According to DFT (r2SCAN), A15 Ti3Ir (+3.6% (001) biaxial strain, out-of-plane dimension fixed) (remark: without LO-TO splitting) has a highest-frequency Γ mode without LO–TO splitting of 305 cm⁻¹.
According to hybrid DFT (HSE06), tetragonal Ba3Sc2Cu2O5Te2 (space group I4/mmm) (remark: without LO-TO splitting) has a highest-frequency Γ mode without LO–TO splitting of 733 cm⁻¹.
At the PET-MAD-S 1.6 (machine-learned potential) level, orthorhombic ZrTi2Pd3Zn6 (space group Imm2) shows a V/N of 15.0 Å³ per atom.
At the SG4 level, orthorhombic La3Al2 (space group Immm) shows a bulk modulus K of 49 GPa.
According to hybrid DFT (HSE06), tetragonal copper zinc tin sulphide (Cu2ZnSnS4) (space group I-4) (+3% [001] uniaxial strain) has a calculated energy gap of 1.41 eV.
At the DFT (PBEsol) level, rhombohedral Cs4AsI (space group R-3m) (remark: doubtful: it relaxed to a cell whose proportions differ from the given one's by over 8%) shows a calculated energy gap of 0.00 eV.
According to r2SCAN+rVV10, rhombohedral InAl3PSb3 (space group R3m) has an E_f of -0.28 eV per atom.
According to MVS, rhombohedral ZnSeSC2O6F6 (space group R3) (remark: doubtful) has a hole effective mass mh* harmonically averaged over directions of 2.688 m₀.